Relaxed structures from a DFT study of interstitial F at the Ga core of the 30° Shockley partial in GaSb (F-43m)

They can include metastable forms and reference structures, such as a clean host or a free molecule. Learned potentials proposed many of the starting structures, and made any amorphous part.

The defect in the perfect supercell (FGa288Sb288, charge +1), relaxed in r2SCAN:
577
Lattice="22.5373 -21.2484 0 22.5373 21.2484 0 0 0 17.3492" pbc="T T T"
Ga 25.04 -17.707 -0.001
Sb 17.527 -15.05 -0.002
Ga 20.03 -14.167 -0.001
Sb 20.028 -11.509 0
Ga 15.023 -10.624 -0.002
Ga 22.531 -10.626 0.002
Sb 22.537 -7.968 0
Ga 10.016 -7.082 -0.001
Ga 17.529 -7.083 0
Ga 25.042 -7.087 -0.001
Sb 17.53 -4.425 -0.001
Sb 25.044 -4.428 -0.001
Ga 5.008 -3.541 -0.001
Ga 12.521 -3.541 -0.001
Ga 20.035 -3.542 0
Ga 27.548 -3.543 -0.001
Sb 12.522 -0.883 -0.001
Sb 20.035 -0.884 0
Sb 27.546 -0.884 0
Ga -0.002 -0.001 -0.001
Ga 7.512 0.002 -0.001
Ga 15.027 -0.005 0.005
Ga 22.538 -0.001 0.001
Ga 30.049 0.002 0
Sb 7.514 2.659 -0.002
Sb 15.029 2.65 0.008
Sb 22.538 2.657 0
Sb 30.049 2.66 -0.001
Ga 10.019 3.541 0.002
Ga 17.53 3.541 0.004
Ga 25.041 3.54 0
Ga 32.553 3.541 -0.001
Ga 40.064 3.54 -0.001
Sb 10.023 6.196 0.001
Sb 17.531 6.198 0.004
Sb 25.042 6.198 -0.001
Ga 12.524 7.094 0.01
Ga 20.034 7.082 0.003
Ga 27.544 7.083 -0.001
Ga 35.056 7.083 -0.001
Sb 12.511 9.748 0.009
Sb 20.043 9.739 0.006
Ga 15.015 10.616 0.008
Ga 22.543 10.624 0.003
Ga 30.048 10.624 -0.001
Sb 15.031 13.277 -0.002
Ga 17.53 14.161 0
Ga 25.041 14.165 -0.002
Ga 21.284 -17.708 2.167
Sb 21.284 -15.05 2.167
Sb 28.8 -15.047 2.166
Ga 16.274 -14.166 2.167
Ga 23.788 -14.166 2.167
Sb 16.273 -11.508 2.167
Sb 23.788 -11.509 2.168
Sb 31.306 -11.506 2.165
Ga 11.267 -10.623 2.167
Ga 18.775 -10.625 2.168
Ga 26.294 -10.628 2.168
Sb 11.269 -7.965 2.166
Sb 18.781 -7.967 2.167
Sb 26.298 -7.969 2.165
Sb 33.807 -7.972 2.163
Ga 13.773 -7.083 2.167
Ga 21.285 -7.084 2.169
Ga 28.806 -7.091 2.158
Ga 36.311 -7.09 2.167
Sb 6.262 -4.425 2.167
Sb 13.774 -4.425 2.167
Sb 21.287 -4.426 2.168
Sb 28.801 -4.43 2.165
Sb 36.309 -4.429 2.165
Ga 8.764 -3.54 2.168
Ga 16.279 -3.542 2.171
Ga 23.791 -3.544 2.168
Ga 31.304 -3.544 2.167
Ga 38.812 -3.545 2.166
Sb 1.253 -0.884 2.166
Sb 8.766 -0.883 2.167
Sb 16.279 -0.885 2.172
Sb 23.791 -0.886 2.168
Sb 31.301 -0.884 2.167
Sb 38.814 -0.886 2.165
Ga 3.756 0.001 2.168
Ga 11.27 0 2.17
Ga 18.782 0 2.171
Ga 26.294 -0.001 2.169
Ga 33.805 -0.002 2.166
Ga 41.316 -0.001 2.167
Sb 3.757 2.659 2.167
Sb 11.271 2.657 2.17
Sb 18.783 2.657 2.172
Sb 26.294 2.657 2.168
Sb 33.805 2.657 2.166
Sb 41.317 2.657 2.166
Ga 6.261 3.544 2.168
Ga 13.774 3.542 2.175
Ga 21.286 3.541 2.171
Ga 28.795 3.545 2.167
Ga 36.308 3.541 2.167
Sb 13.774 6.199 2.174
Sb 21.287 6.198 2.171
Sb 28.797 6.202 2.167
Sb 36.309 6.199 2.166
Ga 8.769 7.084 2.169
Ga 16.276 7.083 2.174
Ga 23.789 7.082 2.17
Ga 31.3 7.083 2.167
Sb 16.28 9.741 2.172
Sb 23.793 9.74 2.171
Sb 31.302 9.741 2.166
Ga 11.28 10.615 2.189
Ga 18.782 10.622 2.173
Ga 26.294 10.624 2.169
Sb 18.785 13.28 2.167
Sb 26.296 13.282 2.166
Ga 21.286 14.164 2.168
Ga 28.798 14.166 2.167
Sb 21.286 16.822 2.166
Ga 23.788 17.707 2.167
Sb 22.537 -18.591 4.335
Ga 25.041 -17.706 4.336
Sb 17.527 -15.05 4.335
Sb 25.042 -15.049 4.335
Ga 20.031 -14.166 4.336
Ga 27.547 -14.165 4.337
Sb 12.519 -11.507 4.335
Sb 20.028 -11.509 4.334
Sb 27.548 -11.507 4.337
Ga 15.022 -10.624 4.337
Ga 22.53 -10.625 4.334
Ga 30.057 -10.629 4.334
Sb 15.025 -7.966 4.335
Sb 22.539 -7.968 4.335
Sb 30.053 -7.969 4.332
Ga 10.016 -7.082 4.336
Ga 17.529 -7.084 4.337
Ga 25.046 -7.086 4.336
Ga 32.56 -7.092 4.332
Sb 10.018 -4.424 4.335
Sb 17.531 -4.427 4.337
Sb 25.043 -4.427 4.335
Sb 32.554 -4.429 4.335
Sb 40.066 -4.427 4.334
Ga 5.008 -3.54 4.336
Ga 12.522 -3.542 4.337
Ga 20.035 -3.542 4.338
Ga 27.549 -3.547 4.335
Ga 35.057 -3.546 4.335
Sb 5.009 -0.883 4.335
Sb 12.524 -0.885 4.336
Sb 20.035 -0.885 4.338
Sb 27.547 -0.887 4.335
Sb 35.057 -0.886 4.334
Sb 42.57 -0.885 4.335
Ga -0.001 0 4.336
Ga 7.513 0.003 4.337
Ga 15.026 0.003 4.341
Ga 22.539 -0.002 4.339
Ga 30.047 0.004 4.333
Ga 37.56 -0.002 4.335
Sb 7.514 2.66 4.337
Sb 15.025 2.661 4.344
Sb 22.539 2.656 4.338
Sb 30.048 2.662 4.334
Sb 37.561 2.657 4.335
Ga 10.018 3.545 4.338
Ga 17.529 3.543 4.341
Ga 25.042 3.541 4.338
Ga 32.553 3.541 4.335
Ga 40.064 3.541 4.335
Sb 10.02 6.202 4.339
Sb 17.529 6.2 4.341
Sb 25.042 6.199 4.337
Sb 32.553 6.2 4.335
Ga 12.525 7.086 4.347
Ga 20.032 7.083 4.34
Ga 27.545 7.084 4.337
Ga 35.056 7.083 4.336
Sb 20.032 9.74 4.342
Sb 27.548 9.741 4.336
Ga 15.024 10.617 4.344
Ga 22.535 10.623 4.339
Ga 30.05 10.625 4.336
Sb 15.025 13.278 4.337
Sb 22.542 13.281 4.334
Sb 30.051 13.283 4.335
Ga 17.527 14.162 4.336
Ga 25.043 14.166 4.335
Sb 25.043 16.823 4.335
Ga 20.031 17.705 4.335
Sb 12.519 9.743 4.366
Ga 21.283 -17.708 6.504
Sb 21.283 -15.051 6.503
Sb 28.799 -15.048 6.505
Ga 16.275 -14.165 6.504
Ga 23.787 -14.167 6.505
Sb 16.275 -11.507 6.504
Sb 23.779 -11.509 6.5
Sb 31.32 -11.504 6.492
Ga 11.267 -10.623 6.505
Ga 18.779 -10.625 6.505
Ga 26.281 -10.627 6.5
Sb 11.269 -7.965 6.504
Sb 18.782 -7.967 6.504
Sb 26.297 -7.968 6.503
Sb 33.809 -7.984 6.49
Ga 13.773 -7.082 6.505
Ga 21.286 -7.084 6.505
Ga 28.806 -7.091 6.51
Ga 36.308 -7.088 6.509
Sb 6.261 -4.425 6.504
Sb 13.774 -4.425 6.505
Sb 21.288 -4.426 6.505
Sb 28.8 -4.429 6.503
Sb 36.31 -4.428 6.503
Ga 8.764 -3.54 6.505
Ga 16.279 -3.543 6.506
Ga 23.792 -3.544 6.507
Ga 31.299 -3.531 6.497
Ga 38.812 -3.544 6.505
Sb 1.253 -0.884 6.503
Sb 8.766 -0.883 6.504
Sb 16.279 -0.885 6.506
Sb 23.791 -0.886 6.506
Sb 31.3 -0.875 6.499
Sb 38.814 -0.885 6.503
Ga 3.755 0.001 6.505
Ga 11.27 -0.001 6.505
Ga 18.782 0 6.508
Ga 26.294 -0.001 6.505
Ga 33.806 0 6.503
Ga 41.316 -0.001 6.504
Sb 3.757 2.658 6.504
Sb 11.272 2.655 6.503
Sb 18.783 2.657 6.508
Sb 26.294 2.657 6.505
Sb 33.806 2.659 6.503
Sb 41.317 2.657 6.503
Ga 6.26 3.543 6.507
Ga 21.286 3.541 6.508
Ga 28.797 3.542 6.505
Ga 36.309 3.542 6.504
Ga 13.771 3.554 6.513
Sb 13.767 6.212 6.522
Sb 21.286 6.198 6.507
Sb 28.797 6.2 6.504
Sb 36.309 6.2 6.503
Ga 8.766 7.086 6.511
Ga 16.271 7.087 6.509
Ga 23.789 7.082 6.506
Ga 31.301 7.083 6.505
Sb 16.265 9.743 6.52
Sb 23.793 9.74 6.504
Sb 31.302 9.741 6.504
Ga 18.769 10.621 6.511
Ga 26.294 10.625 6.505
Sb 18.788 13.28 6.5
Sb 26.295 13.282 6.504
Ga 21.288 14.164 6.502
Ga 28.798 14.166 6.505
Sb 21.286 16.822 6.503
Ga 23.789 17.707 6.504
Ga 11.31 10.594 6.581
Ga 30.028 -10.637 8.636
Ga 32.557 -7.061 8.634
Sb 22.535 -18.592 8.672
Ga 25.038 -17.708 8.673
Sb 25.039 -15.051 8.673
Sb 17.528 -15.049 8.672
Ga 20.032 -14.166 8.674
Ga 27.543 -14.167 8.674
Sb 12.52 -11.507 8.673
Sb 20.03 -11.509 8.672
Sb 27.525 -11.508 8.666
Ga 15.024 -10.624 8.674
Ga 22.534 -10.626 8.674
Sb 15.026 -7.966 8.673
Sb 22.537 -7.968 8.672
Sb 30.057 -7.972 8.678
Ga 10.016 -7.082 8.674
Ga 17.53 -7.083 8.674
Ga 25.041 -7.088 8.673
Sb 10.017 -4.424 8.673
Sb 17.531 -4.425 8.674
Sb 25.045 -4.428 8.674
Sb 32.548 -4.406 8.664
Sb 40.067 -4.428 8.672
Ga 5.007 -3.541 8.673
Ga 12.521 -3.54 8.675
Ga 20.035 -3.542 8.675
Ga 27.549 -3.542 8.673
Ga 35.058 -3.542 8.672
Sb 5.008 -0.884 8.672
Sb 12.522 -0.883 8.674
Sb 20.035 -0.885 8.675
Sb 27.546 -0.884 8.672
Sb 35.058 -0.882 8.671
Sb 42.57 -0.885 8.671
Ga -0.002 -0.001 8.673
Ga 7.512 0.002 8.674
Ga 15.026 -0.002 8.674
Ga 22.539 -0.001 8.676
Ga 30.05 0 8.674
Ga 37.561 0.001 8.672
Sb 7.514 2.659 8.674
Sb 15.027 2.654 8.673
Sb 22.538 2.656 8.675
Sb 30.049 2.659 8.673
Sb 37.562 2.659 8.671
Ga 10.02 3.541 8.671
Ga 17.529 3.544 8.677
Ga 25.041 3.54 8.675
Ga 32.553 3.541 8.673
Ga 40.065 3.542 8.673
Sb 10.036 6.194 8.665
Sb 17.527 6.201 8.676
Sb 25.042 6.198 8.674
Sb 32.554 6.2 8.672
Ga 20.03 7.082 8.675
Ga 27.544 7.083 8.674
Ga 35.057 7.083 8.673
Ga 12.52 7.161 8.678
Sb 20.039 9.74 8.671
Sb 27.546 9.741 8.673
Ga 14.948 10.596 8.676
Ga 22.539 10.624 8.672
Ga 30.049 10.624 8.674
Sb 15.039 13.265 8.663
Sb 22.538 13.281 8.672
Sb 30.05 13.282 8.673
Ga 17.532 14.16 8.667
Ga 25.041 14.165 8.673
Sb 25.042 16.823 8.672
Ga 20.031 17.705 8.672
Sb 12.429 9.806 8.844
Ga 21.285 -17.706 10.842
Sb 28.782 -15.066 10.844
Sb 21.284 -15.049 10.841
Ga 16.276 -14.165 10.842
Ga 23.788 -14.166 10.844
Sb 31.222 -11.568 10.791
Sb 16.276 -11.508 10.841
Sb 23.787 -11.508 10.841
Ga 11.267 -10.624 10.842
Ga 18.779 -10.625 10.843
Sb 11.269 -7.966 10.841
Sb 18.782 -7.967 10.842
Sb 26.292 -7.972 10.838
Sb 33.839 -7.871 10.787
Ga 13.773 -7.082 10.842
Ga 21.287 -7.085 10.843
Ga 28.794 -7.082 10.847
Ga 36.344 -7.06 10.82
Sb 6.261 -4.425 10.841
Sb 13.774 -4.424 10.842
Sb 21.288 -4.427 10.843
Sb 28.802 -4.423 10.837
Sb 36.322 -4.406 10.842
Ga 8.764 -3.54 10.842
Ga 16.278 -3.541 10.844
Ga 23.793 -3.545 10.844
Ga 38.821 -3.53 10.841
Sb 1.248 -0.888 10.841
Sb 8.765 -0.883 10.842
Sb 16.278 -0.884 10.844
Sb 23.791 -0.886 10.843
Sb 31.302 -0.883 10.84
Sb 38.819 -0.875 10.84
Ga 3.751 -0.006 10.842
Ga 11.268 0.003 10.844
Ga 18.782 0.001 10.845
Ga 26.295 -0.002 10.844
Ga 33.805 -0.001 10.842
Ga 41.321 0.004 10.841
Sb 3.748 2.649 10.842
Sb 11.269 2.66 10.843
Sb 18.781 2.658 10.844
Sb 26.294 2.656 10.842
Sb 33.806 2.658 10.841
Sb 41.319 2.661 10.841
Ga 6.249 3.531 10.843
Ga 13.775 3.541 10.84
Ga 21.284 3.541 10.845
Ga 28.797 3.541 10.843
Ga 36.309 3.541 10.842
Sb 13.772 6.194 10.825
Sb 21.285 6.199 10.844
Sb 28.797 6.199 10.841
Sb 36.309 6.2 10.841
Ga 8.751 7.043 10.823
Ga 16.271 7.086 10.847
Ga 23.788 7.082 10.843
Ga 31.3 7.082 10.842
Sb 16.283 9.743 10.822
Sb 23.79 9.74 10.842
Sb 31.302 9.741 10.841
Ga 18.782 10.621 10.837
Ga 26.292 10.624 10.842
Sb 18.781 13.28 10.84
Sb 26.294 13.282 10.841
Ga 21.282 14.163 10.842
Ga 28.797 14.166 10.842
Sb 21.284 16.821 10.84
Ga 23.786 17.704 10.841
Ga 26.294 -10.633 10.856
Ga 31.31 -3.543 10.855
Ga 33.582 -10.468 11.232
F 32.635 -9.791 12.867
Sb 22.535 -18.593 13.01
Ga 25.037 -17.709 13.011
Sb 25.039 -15.053 13.011
Sb 17.528 -15.049 13.01
Ga 20.032 -14.166 13.011
Ga 27.538 -14.155 13.012
Sb 12.52 -11.507 13.01
Sb 20.031 -11.508 13.01
Sb 27.552 -11.502 13.021
Ga 15.023 -10.624 13.011
Ga 22.536 -10.627 13.012
Ga 30.086 -10.625 12.994
Sb 15.025 -7.966 13.01
Sb 22.539 -7.968 13.011
Sb 30.042 -7.963 13.004
Ga 10.016 -7.082 13.011
Ga 17.53 -7.083 13.011
Ga 25.045 -7.088 13.011
Ga 32.566 -7.13 12.992
Sb 10.017 -4.424 13.01
Sb 17.531 -4.426 13.011
Sb 25.046 -4.429 13.011
Sb 32.55 -4.439 13.018
Sb 40.066 -4.428 13.008
Ga 5.007 -3.542 13.011
Ga 12.521 -3.54 13.011
Ga 20.035 -3.542 13.012
Ga 27.551 -3.547 13.011
Ga 35.043 -3.542 13.01
Sb 5.008 -0.884 13.01
Sb 12.522 -0.883 13.011
Sb 20.035 -0.885 13.012
Sb 27.547 -0.887 13.01
Sb 35.06 -0.883 13.009
Sb 42.569 -0.886 13.009
Ga 7.512 0.002 13.011
Ga 15.025 0.002 13.013
Ga 22.538 -0.002 13.013
Ga 30.05 -0.001 13.011
Ga 37.561 0.001 13.01
Sb 7.514 2.658 13.01
Sb 15.024 2.659 13.013
Sb 22.538 2.656 13.012
Sb 30.049 2.658 13.01
Sb 37.562 2.659 13.01
Ga 17.527 3.543 13.015
Ga 25.041 3.54 13.012
Ga 32.553 3.54 13.01
Ga 40.065 3.542 13.011
Ga 10.016 3.553 13.011
Sb 10.018 6.208 13.01
Sb 17.529 6.2 13.012
Sb 25.041 6.198 13.011
Sb 32.553 6.199 13.01
Ga 12.545 7.045 13.016
Ga 20.031 7.083 13.014
Ga 27.544 7.082 13.011
Ga 35.056 7.083 13.011
Sb 20.032 9.741 13.011
Sb 27.546 9.74 13.01
Ga 15.068 10.611 13.013
Ga 22.535 10.623 13.011
Ga 30.048 10.624 13.011
Sb 15.018 13.276 13.007
Sb 22.538 13.281 13.009
Sb 30.05 13.282 13.01
Ga 17.518 14.159 13.009
Ga 25.04 14.165 13.01
Sb 25.041 16.822 13.009
Ga 20.031 17.704 13.01
Ga 22.534 21.246 13.011
Sb 12.604 9.682 13.06
Ga 21.283 -17.708 15.18
Sb 21.283 -15.051 15.179
Sb 28.795 -15.053 15.176
Ga 16.275 -14.165 15.18
Ga 23.787 -14.167 15.18
Sb 16.276 -11.508 15.179
Sb 23.781 -11.509 15.183
Sb 31.302 -11.519 15.182
Ga 11.267 -10.624 15.179
Ga 18.779 -10.625 15.18
Ga 26.284 -10.633 15.177
Sb 11.269 -7.966 15.178
Sb 18.782 -7.967 15.179
Sb 26.293 -7.972 15.181
Sb 33.818 -7.963 15.182
Ga 13.773 -7.082 15.179
Ga 21.286 -7.085 15.18
Ga 28.797 -7.085 15.169
Ga 36.309 -7.082 15.186
Sb 6.261 -4.425 15.178
Sb 13.774 -4.424 15.179
Sb 21.288 -4.427 15.18
Sb 28.802 -4.425 15.181
Sb 36.313 -4.423 15.173
Ga 8.764 -3.541 15.18
Ga 16.278 -3.541 15.18
Ga 23.793 -3.545 15.18
Ga 31.306 -3.536 15.173
Ga 38.813 -3.541 15.177
Sb 1.251 -0.885 15.178
Sb 8.765 -0.883 15.179
Sb 16.278 -0.884 15.181
Sb 23.791 -0.886 15.18
Sb 31.3 -0.878 15.181
Sb 38.815 -0.883 15.177
Ga 3.754 -0.001 15.179
Ga 11.268 0.002 15.18
Ga 18.782 0 15.182
Ga 26.295 -0.003 15.18
Ga 33.805 -0.001 15.178
Ga 41.317 0 15.179
Sb 3.755 2.655 15.179
Sb 11.269 2.659 15.179
Sb 18.781 2.658 15.182
Sb 26.294 2.656 15.18
Sb 33.806 2.658 15.178
Sb 41.317 2.657 15.179
Ga 6.257 3.541 15.179
Ga 13.777 3.531 15.192
Ga 21.285 3.541 15.182
Ga 28.796 3.541 15.18
Ga 36.309 3.542 15.179
Sb 13.779 6.183 15.197
Sb 21.285 6.199 15.181
Sb 28.797 6.199 15.179
Sb 36.309 6.2 15.179
Ga 8.76 7.082 15.189
Ga 16.278 7.082 15.185
Ga 23.788 7.082 15.181
Ga 31.3 7.082 15.179
Sb 16.295 9.74 15.195
Sb 23.79 9.74 15.179
Sb 31.301 9.741 15.178
Ga 11.269 10.622 15.151
Ga 18.792 10.622 15.19
Ga 26.292 10.624 15.179
Sb 18.782 13.281 15.176
Sb 26.294 13.282 15.178
Ga 21.283 14.164 15.178
Ga 28.797 14.165 15.179
Sb 21.285 16.822 15.178
Ga 23.788 17.706 15.179
Sb 22.537 -18.592 17.347
Sb 25.042 -15.05 17.347
Ga 27.547 -14.165 17.347
Sb 12.52 -11.507 17.347
Sb 27.543 -11.507 17.347
Ga 30.053 -10.639 17.342
Sb 15.025 -7.966 17.347
Sb 30.057 -7.974 17.336
Ga 32.565 -7.085 17.341
Sb 10.017 -4.424 17.347
Sb 32.552 -4.424 17.345
Sb 40.066 -4.428 17.346
Ga 35.057 -3.547 17.344
Sb 5.009 -0.883 17.347
Sb 35.058 -0.886 17.346
Sb 42.57 -0.885 17.347
Ga 37.56 -0.002 17.347
Sb 37.561 2.657 17.347
Sb 32.553 6.2 17.347
Sb 27.545 9.741 17.347
Sb 22.539 13.281 17.346
Sb 30.051 13.282 17.347
Sb 25.042 16.823 17.347
Ga 20.031 17.705 17.347
